| formula | space group | case | theory | remark | result |
|---|---|---|---|---|---|
| CdZn<sub>3</sub>S<sub>3</sub>Se | #156 | - | HSE06 | - | computed widest gap in the density of states around E<sub>F</sub> 1.773 eV; computed energy gap between occupied and unoccupied states 1.773 eV |
| HfVO<sub>4</sub> | #13 | neutral interstitial lithium, supercell of 24 atoms | HSE06 | doubtful | computed widest gap in the density of states around E<sub>F</sub> 1.269 eV |
| ordered Sn<sub>0.5</sub>Si<sub>0.5</sub>O<sub>2</sub> | #65 | - | evGW0@r²SCAN | - | computed widest gap in the density of states around E<sub>F</sub> 4.837 eV; computed energy gap between occupied and unoccupied states 4.837 eV |
| Li2MgSi | F-43m | - | r²SCAN | - | computed widest gap in the density of states around E<sub>F</sub> 0.294 eV; computed energy gap between occupied and unoccupied states 0.294 eV |
| iodosyl trifluoride | #19 | substitutional tin impurity at the iodine site, 25% Sn doping | r²SCANh | - | computed widest gap in the density of states around E<sub>F</sub> 2.371 eV; computed energy gap between occupied and unoccupied states 1.788 eV; net spin magnetisation per cell 1 μB; maximum local spin moment 0.215 μB |
| Cu3In2GaSe6 | C2 | - | r²SCAN | - | computed widest gap in the density of states around E<sub>F</sub> 0.205 eV; computed energy gap between occupied and unoccupied states 0.205 eV |
| ordered Mg<sub>0.375</sub>Zn<sub>0.625</sub>O | #42 | substitutional gold impurity at the magnesium site (site 2 of 2), site fraction 1/6 | HSE12 | - | computed widest gap in the density of states around E<sub>F</sub> 2.055 eV; computed energy gap between occupied and unoccupied states 2.055 eV; net spin magnetisation per cell 1 μB; maximum local spin moment 0.524 μB |
| FrAg<sub>2</sub>CuSe<sub>2</sub> | #12 | - | r²SCAN-L | - | computed widest gap in the density of states around E<sub>F</sub> 1.882 eV; computed energy gap between occupied and unoccupied states 1.882 eV |